| formula | functional | remark | hopping barrier along the easiest diffusion direction [eV] |
|---|---|---|---|
| lone Ru adatom on 3% biaxially compressed Au(111) | DFT (PBEsol) | not checked against measurements | 0.059 |